Computed values

## short-circuited Pt(111)/Hf0.5Zr0.5O2(001)/Pt(111) capacitor with a polar Pca2_1 film, film thickness 8 cation planes, chemically ordered alloy, face-centered cubic platinum strained in-plane to match the film, atomically sharp interfaces, single-domain state, P measured from cubic fluorite
PBEsol on r2SCAN+rVV10 geometries results
remark: the same calculation in HSE06 missed its lab check; the electrode is strained by up to 5.7%; an electrode reconstructed
hole injection barrier at the electrode to which the polarization points: 1.28 eV